Computed values

Task: estimate the r2SCAN result for InZr3N (No. 2).
Answer: orbital-resolved DOS at EF for Zr 4d (eV⁻¹ per Zr atom) 0.65, orbital-resolved DOS at EF for In 5s (eV⁻¹ per In atom) 0.015, orbital-resolved DOS at EF for In 5p (eV⁻¹ per In atom) 0.13 and orbital-resolved DOS at EF for N 2p (eV⁻¹ per N atom) 0.061

Task: estimate the r2SCAN result for Fe2Mg2Sc5 (No. 64).
Answer: orbital-resolved DOS at EF for Sc 3d (eV⁻¹ per Sc atom) 0.78 and orbital-resolved DOS at EF for Fe 3d (eV⁻¹ per Fe atom) 0.40

Q: What does r²SCAN+rVV10 give for RbHPo (No. 38)?
A: The orbital-resolved DOS at EF for H 1s (eV⁻¹ per H atom) is 0.001 and the orbital-resolved DOS at EF for Po 6p (eV⁻¹ per Po atom) is 1.36.

Task: estimate the r2SCAN result for ZnGa4Al4 (I4/mmm).
Answer: orbital-resolved DOS at EF for Zn 3d (eV⁻¹ per Zn atom) 0.016, orbital-resolved DOS at EF for Ga 4s (eV⁻¹ per Ga atom) 0.13, orbital-resolved DOS at EF for Ga 4p (eV⁻¹ per Ga atom) 0.26 and orbital-resolved DOS at EF for Al 3p (eV⁻¹ per Al atom) 0.24

Q: What does r2SCAN give for Ir4RuCo (No. 36)?
A: The orbital-resolved DOS at EF for Co 3d (eV⁻¹ per Co atom) is 0.87, the orbital-resolved DOS at EF for Ru 4d (eV⁻¹ per Ru atom) is 0.98 and the orbital-resolved DOS at EF for Ir 5d (eV⁻¹ per Ir atom) is 0.74.

Q: What does r2SCAN give for Sr4Pd3Ga (Pmm2)?
A: The orbital-resolved DOS at EF for Sr 4d (eV⁻¹ per Sr atom) is 0.31, the orbital-resolved DOS at EF for Pd 4d (eV⁻¹ per Pd atom) is 0.11, the orbital-resolved DOS at EF for Ga 4s (eV⁻¹ per Ga atom) is 0.025 and the orbital-resolved DOS at EF for Ga 4p (eV⁻¹ per Ga atom) is 0.73.

Q: What does r2SCAN give for HfZr2As3 (Immm)?
A: The orbital-resolved DOS at EF for Hf 5d (eV⁻¹ per Hf atom) is 0.56, the orbital-resolved DOS at EF for Zr 4d (eV⁻¹ per Zr atom) is 0.85, the orbital-resolved DOS at EF for As 4s (eV⁻¹ per As atom) is 0.010 and the orbital-resolved DOS at EF for As 4p (eV⁻¹ per As atom) is 0.10.

Task: estimate the r2SCAN result for Y3MgRhPt2Zn2 (Amm2).
Answer: orbital-resolved DOS at EF for Y 4d (eV⁻¹ per Y atom) 0.73, orbital-resolved DOS at EF for Rh 4d (eV⁻¹ per Rh atom) 0.35, orbital-resolved DOS at EF for Pt 5d (eV⁻¹ per Pt atom) 0.12 and orbital-resolved DOS at EF for Zn 3d (eV⁻¹ per Zn atom) 0.006

Q: What does r2SCAN give for Au5Cu (No. 38)?
A: The orbital-resolved DOS at EF for Cu 3d (eV⁻¹ per Cu atom) is 0.099 and the orbital-resolved DOS at EF for Au 5d (eV⁻¹ per Au atom) is 0.083.

Task: estimate the r2SCAN result for SnPd14V (No. 123).
Answer: orbital-resolved DOS at EF for V 3d (eV⁻¹ per V atom) 1.91, orbital-resolved DOS at EF for Pd 4d (eV⁻¹ per Pd atom) 0.93, orbital-resolved DOS at EF for Sn 5s (eV⁻¹ per Sn atom) 0.080 and orbital-resolved DOS at EF for Sn 5p (eV⁻¹ per Sn atom) 0.31

Q: What does r2SCAN give for Ni4Zr3Ge4 (No. 71)?
A: The orbital-resolved DOS at EF for Zr 4d (eV⁻¹ per Zr atom) is 0.30, the orbital-resolved DOS at EF for Ni 3d (eV⁻¹ per Ni atom) is 0.37, the orbital-resolved DOS at EF for Ge 4s (eV⁻¹ per Ge atom) is 0.013 and the orbital-resolved DOS at EF for Ge 4p (eV⁻¹ per Ge atom) is 0.14.

Task: estimate the r2SCAN result for Co3Ti4Zr2C3 (No. 15).
Answer: orbital-resolved DOS at EF for Zr 4d (eV⁻¹ per Zr atom) 0.52, orbital-resolved DOS at EF for Ti 3d (eV⁻¹ per Ti atom) 0.47, orbital-resolved DOS at EF for Co 3d (eV⁻¹ per Co atom) 0.85 and orbital-resolved DOS at EF for C 2p (eV⁻¹ per C atom) 0.063